Calculated properties

1. In2CuGa3O6 (space group C2/m, No. 12): GGA-PBEsol V/N 12.1 Å³ per atom
2. Cs2KOI (space group P4/mmm, No. 123): MN12-SX (remark: doubtful: the run may have ended in a false, metastable or unconverged electronic or spin state) computed smallest direct gap 0.914 eV
3. In5GaP4Sb2 (space group C222, No. 21), -0.5% uniaxial deformation along [010]: SG4 lowest optical phonon frequency at Γ (imaginary shown as negative) 38.92 cm⁻¹
4. W2CrSe4Te2 (space group P3m1, No. 156), -3.6% uniaxial deformation along [0001]: LDA+U (remark: not the ground state; doubtful) V/N 20.7 Å³ per atom